Y3Au2Ag3 (P-62m, no. 189), uniaxial strain ε = +1% along [11-20]; GGA-PBEsol; theoretical E_g: 0.00 eV
CsScH2P2O8 (P21/c, no. 14), under uniaxial strain of +4.5% in the [100] direction, other dimensions fixed; r2SCAN+D3(BJ); ΔE vs. the undeformed cell: 8.510 meV per atom; σ_uniaxial (tensile > 0): 4.714 GPa
Ta5Mo2 (R-3m, no. 166); PET-OMat-S (machine-learned potential); cell volume per atom: 17.4 A^3/atom
HfTaSnSe6 (P3m1); SCAN; theoretical E_g: 0.00 eV
Sc2MnAgC (P4/mmm), +1.5% shear strain between [001] and [110]; revTPSS; DOS near E_F (about ±0.4 eV): 0.613 states/eV per atom; maximum local spin moment: 2.734 μB; ΔE vs. the undeformed cell: 0.702 meV per atom; tangential stress: 0.918 GPa
Cd2Zn6SeSTe6 (Cm); r²SCAN; reciprocal of the direction-averaged inverse hole effective mass: 0.246 m_0
In5NAs3Sb (R3m, no. 160); PET-OMat-S (machine-learned potential); cell volume per atom: 28.0 A^3/atom
AmO2 (americium dioxide) (I41/amd, no. 141); SCAN+rVV10 (remark: doubtful); DOS near E_F (about ±0.2 eV): 0.920 states/eV per atom; spin polarisation near the Fermi level: 100 %
HfSnPt2S8 (P2/m, no. 10), +2% (001) biaxial strain; r2SCAN+rVV10; unit-cell edge length a: 6.362 Å; cell length b: 3.659 Å; unit cell dimension c: 10.94 Å; density ρ: 6.157 g/cc; average nearest-neighbor distance ⟨d_NN⟩: 2.484 Å; shortest Hf–neighbor distance in the first coordination shell: 2.546 Å
Rb2Hg3Pb2S8 (P-1, no. 2); GGA-PBEsol; shear sound speed (polycrystalline): 1.157 km/s; Debye temperature from elastic wave velocities: 126.7 K
HfPdAu6 (C2/m, no. 12), C2/m ordering, 50% unlike pairs; MACE-MPA-0 (machine-learned potential); cell volume per atom: 17.8 A^3/atom
Ta3Au5 (P4/mmm, no. 123); rSCAN; DOS near E_F (about ±0.2 eV): 0.638 states/eV per atom